(110)-oriented Hf2TaIr surface (No. 123), 9.2 Å film by HSE06 → computed band gap 0.00 eV
MnFe3Ni (No. 42) by LDA → computed band gap 0.00 eV